With HSE06 hybrid DFT, we obtain for hilgardite-type Pb2B5O9I a calculated bandgap energy of 4.2 eV.

Calculations on Li5CdSnSb [R3m] with HSE06 hybrid DFT yield a calculated bandgap energy of 0.1 eV.

With HSE06 hybrid DFT, we obtain for KIO3 (potassium iodate) [R3c] a calculated bandgap energy of 4.3 eV. In experiments on KIO3 (P1), the optical gap is 4.02 eV (single crystal, 298 K, optical absorption edge).

With HSE06 hybrid DFT, we obtain for BAsO4 [C2221] a calculated bandgap energy of 6.5 eV.

With HSE06 hybrid DFT, we obtain for Rb2CuAuBr6 [I4/mmm] a calculated bandgap energy of 0.7 eV.

With an optimally tuned hybrid with spin-orbit coupling, we obtain for Pb2ZnWO6 (lead zinc tungstate) [R3] a calculated bandgap energy of 3.7 eV.

With HSEsol, we obtain for AgAlGeTe4 [I-4] a calculated bandgap energy of 1.1 eV.

Calculations on CuCl (copper monochloride) [Cmme] with HSE06 hybrid DFT yield a calculated bandgap energy of 3.6 eV. As measured, CuCl (F-43m) has a band gap of 3.5 eV (direct).

With HSE06 hybrid DFT, we obtain for NaAlTe2 [Pna21] a calculated bandgap energy of 3.1 eV.

With r²SCAN+U, we obtain for La2CrO2Br4 [P21/m] a calculated bandgap energy of 1.6 eV.

Calculations on Si2B2O7 [Cm] with r2SCAN meta-GGA yield a calculated bandgap energy of 6.8 eV.

Calculations on Ac2Cu2O5 [Pmmm] with HSE06 hybrid DFT yield a calculated bandgap energy of 2.8 eV.